CuPt₅ [Amm2] / vdW-DF2 (remark: doubtful: it includes the strain energy of another functional's geometry) / relative total energy (Cmmm phase taken as zero) 60.81 meV/atom
Au₂BiSr₂ [Immm] / RPA@r2SCAN / relative total energy (Cmmm phase taken as zero) 57.22 meV/atom
O₈U₃ [P3̄1m] / MACE-MPA-0 (machine-learned potential) / relative total energy (Cmmm phase taken as zero) 279.3 meV/atom